| formula | space group | theory | remark | total energy relative to the beta-tin structure [meV atom⁻¹] |
|---|---|---|---|---|
| α-tin | Fd$\bar{3}$m | r2SCAN | doubtful: it includes the strain energy of another functional's geometry | -124.2 |
| diamond cubic silicon | Fd$\bar{3}$m | LDA | - | -203.2 |